First-principles data

According to DFT-r2SCAN, AgIrF7 [Pnma] has an electron mass (along a) of 0.57 m_e, an electron mass (along c) of 0.68 m_e and an electron mass (along b) of 3.0 m_e.
According to r2SCAN+rVV10, HfP2S6 [Fdd2] has an electron mass (along c) of 0.96 m_e, an electron mass (along a) of 1.8 m_e and an electron mass (along b) of 10 m_e.
At the r2SCAN+rVV10 level, C14H12CoN4 [C2/c] shows an electron mass (along c) of 47 m_e.
According to r2SCAN+rVV10, Br3 Cs1 Li2 [Immm] has an electron mass (along a) of 0.36 m_e, an electron mass (along c) of 0.39 m_e and an electron mass (along b) of 0.40 m_e.